DFT results

| Compound | Symmetry | Functional | Result |
|---|---|---|---|
| titanium niobium molybdenum nitride (TiNb$_{2}$Mo$_{3}$N$_{6}$) | P3m1 | DFT-r2SCAN | ρ 8.195 g/cc; average distance from each atom to its closest neighbor 2.174 Å; cell length a 2.884 Å; lattice parameter c 17.04 Å; ⟨d$_{NN}$⟩ (Ti site, 6-fold coordination) 2.129 Å |
| Cs2AuPCl6 | P4/mmm | DFT-r2SCAN | ρ 4.239 g/cc; average distance from each atom to its closest neighbor 2.684 Å; cell length a 5.018 Å; lattice parameter c 10.99 Å; ⟨d$_{NN}$⟩ (Cl site, 2-fold coordination) 2.589 Å |